Simulation summary

Compound, Space group, Case, Functional, Remark, Result
alpha-Ca, -, -, LDA, -, DOS within ~0.2 eV of E_F 1.303 states/eV per atom; orientationally averaged unscreened plasma frequency 3.867 eV; orientation-averaged ρλ product 11.48 10⁻¹⁶ Ω m²
Pd3Co3GeSi2, No. 174, -, AM05, -, DOS within ~0.2 eV of E_F 0.968 states/eV per atom; near-E_F spin polarization -47.77 %; largest atomic spin magnetic moment 0.597 μ_B
rhombohedral Sb, R-3m, +1% biaxial strain in the (0001) plane, PBEsol, "doubtful: the k-mesh, or the interpolation on it, may be too coarse", DOS within ~0.2 eV of E_F 0.068 states/eV per atom
cubic perovskite BaRuO3, -, -1% axial strain in the [111] direction, PBE, doubtful, DOS within ~0.2 eV of E_F 0.551 states/eV per atom; largest atomic spin magnetic moment 1.047 μ_B